Calculations on an isolated pair of neutral C and La atoms (lowest electronic state found, spin-unrestricted) with scalar-relativistic r2SCAN yield an expectation value of S² (0.45 Å apart) of 0.77, an expectation value of S² (0.5 Å apart) of 0.77, an expectation value of S² (0.6 Å apart) of 0.76, an expectation value of S² (0.7 Å apart) of 0.75, an expectation value of S² (0.8 Å apart) of 0.75 and an expectation value of S² (0.9 Å apart) of 0.75. With r2SCAN, we obtain for an O atom (bonded to 1 In and 2 Ga at 1.89 to 2.06 Å) in a-InGaZnO (In:Ga:Zn = 2:1:1) (no defects, quench #5) (remark: such values missed their lab check; a learned potential made the glass) a quadrupole coupling C_Q of ¹⁷O of 4.85 MHz and a field-gradient asymmetry η of 0.46. With LDA on PBEsol geometries, we obtain for randomly placed P atoms on Co sites in hexagonal Co [P6_3/mmc, No. 194] (concentration of 12.0 per 100 lattice sites, magnetic moments initialized parallel) a mean size of an atom's magnetic moment of 1.07 μB and a largest size of an atom's magnetic moment of 1.54 μB. Calculations on charge-compensated Sm-doped tetragonal Hf0.5Zr0.5O2 (P42/nmc) with Sm on 18.8% of cation sites and vacancies on 4.69% of O sites (fully relaxed, single Hf13Zr13Sm6O61 SQS) with r2SCAN (remark: not checked against measurements; the tetragonal cell is distorted, and is tetragonal only on average; nearer to cubic than to tetragonal) yield a mean optical permittivity of 4.75. Calculations on the gas-phase dissociative ionization e⁻ + MgH(NEtMe) → Mg(NEtMe) + H⁺ + 2 e⁻ with PBE0-D3(BJ)//ωB97X-D3(BJ) (remark: not checked against measurements) yield a thermochemical threshold energy at 0 K of 16.44 eV. Calculations on the reaction [C5H13O2Si]* + Ru(tmm)(CO)3 → [C5H13O2Si]Ru(tmm)(CO)2* + CO (Ru(tmm)(CO)3 = tricarbonyl(trimethylenemethane)ruthenium) at a full inhibitor layer of trimethoxy(propyl)silane (bound by Si(nPr)(OMe)3 + H* → SiC5H13O2* + CH4O; 2.0 per nm²), less one molecule per cell, on amorphous TiO2 film surface with an areal OH density of 4.1/nm² (lateral cell area: 1.46 nm²) with r2SCAN+rVV10 (remark: not checked against measurements; one patch of a glass that a learned potential made) yield a transition-state energy (relative to the separated reactants) of 1.34 eV, an activation barrier (from the adsorbed state) of 2.16 eV, a reaction energy (from the separated reactants to the adsorbed products) of 0.88 eV and a reaction energy (from the separated reactants to the separated products) of 0.99 eV. With HSE06 ΔSCF, we obtain for an O atom (bonded to 1 Si at 1.61 Å and 1 Al at 1.74 Å with an angle of 168°; 3.3 Å from the defect's centre; 1.2 Å into the amorphous Al2O3 from the interface) at a Si dangling bond (backed by three Si) (charge 0; spin moment 1 μB; 0.6 Å into the Si from the interface) in a stack of Al2O3 on Si(001) (remark: atoms' shifts narrowly missed their lab check; one small model of the interface; the mean of any spin-split line) a core-level O 1s binding-energy shift (relative to the same atom without the defect) of -0.01 eV. With transition-state theory on rev-vdW-DF2//r2SCAN+rVV10, we obtain for the etch step (*Si)2(*SiH)Si(NH2) + HF(g) + H2O(g) → (*Si)2(*SiH)SiF + H2O(g) + NH3(g) (HF replacing NH2, with H2O as the proton's relay) on slab of Si(100)-(2×1) with one NH2 and one H bonded to every dimer, NH2 lining one side of the row and H the other (periodic slab with a lateral area of 1.18 nm²) (remark: r2SCAN+rVV10 missed its lab check on barriers) a log10 of the rate constant of crossing the barrier in s⁻¹ (from the adsorbed state, 25 °C) of 6.1, a log10 of the rate constant of crossing the barrier in s⁻¹ (from the adsorbed state, 250 °C) of 8.8 and a log10 of the rate constant of crossing the barrier in s⁻¹ (from the adsorbed state, 600 °C) of 10.3. Calculations on the Ge(Al)-V(Al) complex in alpha-Al2O3 [R-3c, No. 167] (at the lowest point of the migration energy curve) with HSE06 (remark: a rival form or path lies close; not checked against measurements) yield a lowest principal value of the elastic dipole (positive if it expands the crystal) (charge -2, Fermi level at the valence band top) of 3.3 eV, a middle principal value of the elastic dipole (positive if it expands the crystal) (charge -2, Fermi level at the valence band top) of 13.5 eV and a highest principal value of the elastic dipole (positive if it expands the crystal) (charge -2, Fermi level at the valence band top) of 13.5 eV. Calculations on the reaction O-H* + ZrCl4 → O-ZrCl3* + HCl (first ligand exchange) on hydroxylated monoclinic HfO2(001), with 7.6 bridging OH per nm² (periodic cell with a 1.06 nm² cross section) with transition-state theory on HSE06-D3(BJ)//r2SCAN+rVV10 (remark: r2SCAN+rVV10 missed its lab check on barriers; a higher saddle may lie on the way; a lower path may exist; the products lie above the transition state) yield a log10 of the rate constant of crossing the barrier in s⁻¹ (from the adsorbed state, 100 °C) of -2.4, a log10 of the rate constant of crossing the barrier in s⁻¹ (from the adsorbed state, 200 °C) of 0.9, a log10 of the rate constant of crossing the barrier in s⁻¹ (from the adsorbed state, 300 °C) of 3.0 and a log10 of the rate constant of crossing the barrier in s⁻¹ (from the adsorbed state, 400 °C) of 4.5. With r2SCAN+rVV10, we obtain for the band of the N-C stretch of CH2 bonded to C and N (mixed with the N-C stretch of CH3 bonded to N; skeletal bend at Hf bonded to three N and two O; the higher in wavenumber of 2 such; one mode per cell) at the reacting site after the step O-H* + Hf(NEtMe)4 → O-Hf(NEtMe)3* + HNEtMe on SiO2(101) (α-cristobalite, 4.9 single silanols/nm²) (lateral cell size 1.6 nm²) (remark: the product may have lower forms) a mean length of the stretching bonds of 1.459 Å, a Cartesian force constant between the bond's two atoms (along the bond) of 18.0 eV/Å² and a share of the named motion in the band of 25 %. With PBEsol, we obtain for pseudomorphic Ru on bare WC(0001), ending in W (remark: the same calculation in r2SCAN+rVV10 missed its lab check on wetting) an energy per atom to add monolayer 1 from the unstrained bulk metal (negative if it wets) of -0.31 eV, an energy per atom to add monolayer 2 from the unstrained bulk metal of 0.65 eV, an energy per atom to add monolayer 3 from the unstrained bulk metal of 0.22 eV, a change in surface energy from the first monolayer, against the bulk metal of -0.68 J/m² and a binding energy per atom of the first monolayer against free atoms (positive if bound) of 8.08 eV.